First-principles data

Formula & Space group & Functional & Result \\
\hline
Al1 C4 Ca2 & I4/mmm & PBEsol & volume 13.8 Å³/atom \\
Au1 C2 Sn1 Ti4 & P-6m2 & r2SCAN & density 7.678 g/cm³; mean distance to the nearest neighbour 2.322 Å; lattice constant a 3.114 Å; lattice constant c 13.68 Å; mean distance from the Ti site to its 3 nearest neighbours 2.128 Å \\
C1 Sb2 Sc2 Y2 & I4/mmm & SCAN & density of states within about 0.2 eV of the Fermi level 0.893 states/eV per atom \\
Co2 Fe1 Ge1 & P4/mmm & PBEsol+DMFT & largest lasting moment of a d shell in the paramagnet 2.455 μB; largest instantaneous moment of a d shell 2.678 μB \\